[DFT (PBEsol)] nickeline (NiAs) (P63/mmc), started as P63/mmc: heat of formation = -0.33 eV per atom [lab value: formation enthalpy = -73.291 kJ/mol (single crystal, 298.15 K)]